tetragonal BeGa$_{2}$SnN$_{4}$ (space group I-42m)
functional: HSE
computed least direct gap: 2.73 eV

monoclinic BaYAlTiO$_{6}$ (space group Pc)
functional: DD-RSH-CAM with spin-orbit coupling
computed excess of the least direct gap over the band gap by DD-RSH-CAM: 0.00 eV

tetragonal Al$_{2}$SiTe (space group I-42d)
functional: HSE06+D3
volume: 25 Å³ per atom

K4ZnMnV4O14 (space group P42/m)
functional: r²SCAN+U
bulk modulus: 39 GPa

GaN (space group F-43m), temperature: 300
functional: Boltzmann equation in PET-MAD, on a structure that the potential relaxed and DFT didn't
mean lattice thermal conductivity at 300 K by the Boltzmann equation in a learned potential: 219.95 W/(m K)
lattice thermal conductivity in its best direction at 300 K by the Boltzmann equation in a learned potential: 219.95 W/(m K)
lattice thermal conductivity in its worst direction at 300 K by the Boltzmann equation in a learned potential: 219.95 W/(m K)
ratio of the best direction's lattice thermal conductivity to the worst's at 300 K by the Boltzmann equation in a learned potential: 1.00
mean lattice thermal conductivity with one isotope of each element at 300 K by the Boltzmann equation in a learned potential: 319.37 W/(m K)
mean width of the phonons, as a share of their frequency, at 300 K by the Boltzmann equation in a learned potential: 0.15 %
experiment: GaN (P63mc): thermal conductivity 2.3 W/(cm K) (bulk)

monoclinic Al$_{2}$GeSe$_{4}$ (space group C2)
functional: r²SCAN+rVV10
formation energy: -0.7 eV per atom

tetragonal CuHg$_{2}$GaTe$_{4}$ (space group I-42m)
functional: r²SCAN+rVV10
volume: 31 Å³ per atom

TaNb2Sn (space group P42/mmc)
functional: r²SCAN
formation energy: -0.2 eV per atom

rhombohedral Gd$_{2}$Ir$_{3}$Zn (space group R-3m), (21-31) surface
functional: r²SCAN
work function: 3.5 eV

triclinic GeTe$_{2}$Se$_{2}$S$_{6}$O$_{18}$F$_{6}$ (space group P-1)
functional: HSE06+D3
computed band gap: 2.1 eV

monoclinic Na$_{3}$Cu$_{2}$AuO$_{6}$ (space group C2/m)
functional: r²SCAN+U
net magnetic moment: 0.0 μB per atom

orthorhombic Sc$_{3}$SbTe$_{2}$ (space group Cmcm)
functional: r²SCAN+rVV10
net magnetic moment: 0.0 μB per atom

Pb5BiTe6 (space group P-3m1)
functional: vdW-DF-cx
volume: 34 Å³ per atom

rhombohedral SrCdSn$_{2}$O$_{6}$ (space group R-3)
functional: HSE
net magnetic moment: 0.0 μB per atom

RaGe2Te3Se2 (space group Fd-3m), temperature: 300
functional: r²SCAN+rVV10
lattice thermal conductivity in its best direction at 300 K by the Boltzmann equation in r2SCAN: 0.34 W/(m K)
mean lattice thermal conductivity with one isotope of each element at 300 K by the Boltzmann equation in r2SCAN: 0.35 W/(m K)
share of the heat-carrying phonons' scattering that is by four-phonon collisions at 300 K by the Boltzmann equation in r2SCAN: 27.1 %
free path beyond which half of the heat is carried at 300 K by the Boltzmann equation in r2SCAN: 14.8 nm
lattice thermal conductivity along a at 300 K by the Boltzmann equation in r2SCAN: 0.34 W/(m K)
lattice thermal conductivity along b at 300 K by the Boltzmann equation in r2SCAN: 0.34 W/(m K)

monoclinic Sc$_{2}$GaS$_{4}$ (space group C2/m)
functional: r²SCAN
formation energy: -1.8 eV per atom